formula	space group	case	method	result
Os3 Ru2 V1	No. 189	-	r²SCAN	enthalpy of formation -0.08 eV per atom
La2 N6 Th1 V2	No. 139	-	PBEsol	V/N 13.2 Å3/atom
BaAu2GeS4	I222	-	r²SCAN	enthalpy of formation -0.87 eV per atom
Al2 B1 La2 Ru2	No. 139	(001)-oriented surface	PBEsol	surface formation energy 0.59 J m⁻²